Simulation summary

hexagonal TiCrP (space group P$\bar{6}$2m, no. 189), Nb replacing Cr, 1 in 9 by WC -> electronic DOS in a window of about ±0.4 eV centered on the Fermi energy 0.664 states/eV per atom
hexagonal NbW$_2$SnS$_8$ (space group P$\bar{6}$m2, no. 187), neutral vacancy on the S sublattice (site 1 of 4), 36-atom cell by GFN1-xTB (tight binding) (remark: doubtful: it relaxed to a cell whose proportions differ from the given one's by over 8%) -> electronic DOS in a window of about ±0.4 eV centered on the Fermi energy 0.313 states/eV per atom
monoclinic SnMoSe$_4$ (space group P2$_1$/m, no. 11) by revPBE -> electronic DOS in a window of about ±0.4 eV centered on the Fermi energy 0.348 states/eV per atom
β-tin Si (space group I41/amd), As substituting for Si, 1 in 32 by revTPSS -> electronic DOS in a window of about ±0.4 eV centered on the Fermi energy 0.380 states/eV per atom